DFT results

Neutral interstitial Zn (Zn_{i}) in Zn2Pd5La2 (space group P4/mmm) (periodic cell with 36 atoms) was studied in HSE06, where its DOS within ~0.4 eV of E_F equals 0.350 states/eV per atom. Within GFN1-xTB (tight binding), a S-for-O substitution (S_{O}) in anti-CdI2-type dititanium monoxide (space group P-3m1) (on 1 of 9 sublattice sites) is found to have a DOS within ~0.4 eV of E_F of 2.863 states/eV per atom.